First-principles data

Ru(hfac)2(CO)2 adsorbed on Ru(0001) precovered with 3.8 CO per nm², 1.59 nm² cell, hfac: hexafluoroacetylacetonate by rev-vdW-DF2 => longest intra-adsorbate C-C bond length 1.54 Å, longest intra-adsorbate C-F bond length 1.40 Å
Ru(EtCp)2 adsorbed on Al-terminated RuAl(100) precovered with 1.9 CH3CH(CH2)CH3 per nm², 1.61 nm² cell by rev-vdW-DF2 => longest intra-adsorbate C-C bond length 1.53 Å, longest intra-adsorbate Ru-C bond length 2.19 Å